orthorhombic Zr$_{2}$TiPd$_{2}$In$_{3}$ (Amm2, no. 38)
functional: optB86b-vdW
net magnetic moment μ: 0.04 μB per atom

monoclinic FeTaTe$_{3}$ (P2$_{1}$/m, no. 11)
functional: MS-B86bl
net magnetic moment μ: 0.44 μB per atom

FePO (P21/c)
functional: DFT (r2SCAN)
net magnetic moment μ: 0.33 μB per atom

Ag2NiO2 (R-3m)
functional: HISS
remark: doubtful: it relaxed to a cell whose proportions differ from the given one's by over 8%
net magnetic moment μ: 0.33 μB per atom

rhombohedral CoNi$_{3}$ (R-3m, no. 166), ε$_{biax}$ = +0.8% in the (0001) plane
functional: r2SCAN+rVV10
net magnetic moment μ: 0.99 μB per atom
lab value: unstrained CoNi3 (Fm-3m): saturation moment per atom 0.9 μB (extrapolated to 0 K and infinite field, magnetic induction)

La2Co5PtAl4 (Cmmm)
functional: DFT-PBEsol
net magnetic moment μ: 0.03 μB per atom

LaO₆RuSr₂ (R3̄)
functional: PBEsol+SOC
remark: not the ground state
net magnetic moment μ: 0.30 μB per atom

Fe5Ni (P4/mmm), -3% uniaxial strain along [001]
functional: rev-vdW-DF2
remark: not the ground state
net magnetic moment μ: 2.16 μB per atom

NiSn (P63/mmc), on the lattice of PtSn
functional: hybrid DFT (HSE06)
net magnetic moment μ: 0.08 μB per atom

trigonal ZrVSe$_{3}$Te (P3m1, no. 156)
functional: hybrid DFT (HSE06)
net magnetic moment μ: 0.24 μB per atom

tetragonal MnPt$_{8}$ (I4/mmm, no. 139)
functional: DFT-PBEsol
net magnetic moment μ: 0.50 μB per atom

cubic BaSrMnTeO$_{6}$ (F-43m, no. 216)
functional: hybrid DFT (HSE06)
remark: not the ground state
net magnetic moment μ: 0.50 μB per atom

monoclinic Sr$_{2}$MnO$_{3}$ (C2/m, no. 12)
functional: DFT (r2SCAN)
net magnetic moment μ: 0.57 μB per atom

rhombohedral CsErS$_{2}$ (R-3m, no. 166), +2.4% (0001) biaxial strain, out-of-plane dimension fixed
functional: r2SCAN0
net magnetic moment μ: 0.75 μB per atom

cubic NbCoNiAl (F-43m, no. 216)
functional: PBEsol+SOC
net magnetic moment μ: 0.20 μB per atom

hexagonal TiWS$_{2}$Te$_{2}$ (P-6m2, no. 187), -1% [11-20] uniaxial strain
functional: HSEsol
remark: doubtful: the cells may be in different spin or electronic states, so their differences needn't come from the stated change
net magnetic moment μ: 0.02 μB per atom

tetragonal SrCo$_{3}$O$_{4}$ (P4/mmm, no. 123)
functional: DFT (r2SCAN)
net magnetic moment μ: 1.08 μB per atom

cubic MnCo$_{2}$Ge (Fm-3m, no. 225), +0.8% [111] uniaxial strain
functional: DFT (r2SCAN)
net magnetic moment μ: 1.26 μB per atom
lab value: unstrained MnCo2Ge (Fm-3m): saturation moment per atom 1.27 μB (low temperature compared to Tc, SQUID magnetometry)

orthorhombic PrNiB$_{2}$ (Amm2, no. 38), at the lattice parameters of PrNiC$_{2}$
functional: LDA+U+SOC
net magnetic moment μ: 0.48 μB per atom

tetragonal LiFeI$_{4}$ (I-4, no. 82)
functional: PBEsol+U
net magnetic moment μ: 0.00 μB per atom

Li2TiCrS4 (P2/m)
functional: DFT (r2SCAN)
net magnetic moment μ: 0.50 μB per atom

rhombohedral KGdTe$_{2}$ (R-3m, no. 166), +1.6% [0001] uniaxial strain
functional: r2SCAN+SOC
net magnetic moment μ: 1.74 μB per atom

L12 MnNi3 (Pm-3m), -1.6% biaxial strain in the (001) plane
functional: DFT-PBEsol
net magnetic moment μ: 1.12 μB per atom
lab value: unstrained MnNi3 (Cu3Au type, Pm-3m): saturation moment per atom 1.1 μB (0 K, ordered state)

orthorhombic Y$_{2}$TiIn$_{2}$ (Immm, no. 71)
functional: LAK
net magnetic moment μ: 0.43 μB per atom

epsilon-tetramanganese nitride
functional: MS-B86bl
net magnetic moment μ: 2.68 μB per atom
lab value: saturation moment per atom 0.24 μB

Ba₂LaRuO₆ (R3̄, no. 148), (0001) in-plane biaxial strain of +1.5%, no out-of-plane cell relaxation
functional: r2SCAN+rVV10
remark: not the ground state
net magnetic moment μ: 0.30 μB per atom

orthorhombic CsCoS$_{2}$ (Immm, no. 71), -3.6% [001] uniaxial strain
functional: TM
remark: doubtful: the cells may be in different spin or electronic states, so their differences needn't come from the stated change
net magnetic moment μ: 0.20 μB per atom

orthorhombic TaTiPd$_{4}$Zn$_{2}$ (Cmmm, no. 65)
functional: DFT (LDA)
net magnetic moment μ: 0.04 μB per atom

cubic manganese hexafluorozirconate, ε$_{biax}$ = +0.5% in the (001) plane
functional: DFT-PBEsol
net magnetic moment μ: 0.62 μB per atom

GdTeSe₂O (P4/nmm, no. 129), lattice parameters set to LaTeSe₂O values
functional: DFT (r2SCAN)
net magnetic moment μ: 1.40 μB per atom

monoclinic Mg$_{6}$NbV$_{2}$Pb$_{3}$ (C2/m, no. 12)
functional: DFT (r2SCAN)
net magnetic moment μ: 0.31 μB per atom

NiSiO3 (R-3), -2.25% uniaxial strain along [0001], other dimensions held
functional: DFT-PBEsol
net magnetic moment μ: 0.40 μB per atom